DFT results

Within r²SCAN+rVV10, Hf3Nb2O10 (I4/mmm) (+2.4% biaxial strain in the (001) plane) (remark: doubtful: the average over energy may be far from the value at the Fermi level itself, and can even change the other way) is found to have a DOS within ~0.4 eV of EF of 0.511 states/eV per atom.

HfSiC2 (P63mc) (+0.5% biaxial strain in the (0001) plane) was studied in PET-OMAD-S (machine-learned potential), where its energy relative to the unstrained structure equals 0.626 meV per atom and its mean in-plane normal stress in the tension-positive convention equals 1.525 GPa.

ordered Ga₀.₅Al₀.₅As (P-3m1) was studied in DFT-PBEsol (remark: without LO-TO splitting), where its highest optical phonon frequency at Γ equals 261 cm^-1.

cubic BaZrO₃ (Pm-3m) (at 5 GPa) was studied in DFT-r2SCAN, where its bulk modulus B0 equals 185 GPa.